Simulation summary

## InAlN2 (space group R3m), at 3 GPa
DFT (PBEsol) results
lowest zone-centre optic mode frequency (negative when imaginary): 136.8 cm⁻¹

## tetragonal ordered Ba<sub>0.5</sub>Ca<sub>0.5</sub>RuO<sub>3</sub> (space group P4/mmm)
SevenNet-l3i5 (machine-learned potential) results
remark: without LO-TO splitting
ω<sub>max</sub>(Γ): 656 cm⁻¹

## GaAlP2 (space group P3m1), at 2 GPa
DFT (PBEsol) results
remark: without LO-TO splitting
ω<sub>max</sub>(Γ): 456 cm⁻¹

## monoclinic InScAl<sub>2</sub>O<sub>6</sub> (space group P2<sub>1</sub>/c)
DFT (PBE) results
shortest O–neighbor distance in the first coordination shell: 1.777 Å
longest O bond length in the first coordination shell: 1.855 Å

## tetragonal LaCo<sub>2</sub>As<sub>2</sub> (space group I4/mmm), (001) biaxial strain, ε = -1.5%
SevenNet-0 (machine-learned potential) results
E(ε) − E(0): 0.988 meV/atom
average in-plane stress (tensile positive): -0.598 GPa

## cubic Ti<sub>2</sub>MoIr (space group Fm-3m), constrained to the Ti<sub>2</sub>MoAl lattice
PET-OMAD-S (machine-learned potential) results
remark: without LO-TO splitting
ω<sub>max</sub>(Γ): 241 cm⁻¹

## tetragonal InPS<sub>4</sub> (space group I-4), +2% biaxial strain parallel to (001), zero out-of-plane strain
DFT (PBE) results
ε<sub>s</sub>: 8.9

## Ga5PAs4 (space group R3m)
PET-MAD-S 1.6 (machine-learned potential) results
remark: without LO-TO splitting
ω<sub>max</sub>(Γ): 356 cm⁻¹